Computed values

[r2SCAN on r2SCAN+rVV10 geometries] pristine Cu2O (111) facet, Cl atom (bonded to Cu of the surface) of reacted SiH2Cl2 (split into ClH2Si (on Cu and O) and Cl (on Cu)), surface concentration Γ = 0.81 nm⁻² (remark: another termination may be more stable; the surface is metastable, as it has a lower form; includes a rearrangement of the slab; other products may be lower): ground-state partial charge on Cl from Bader analysis = -0.59 e, Bader charge of Cl with the core hole (hole charge included) = 0.03 e, Bader electrons gained by the adsorbate upon core-hole creation (overestimates the charge transfer) = 0.32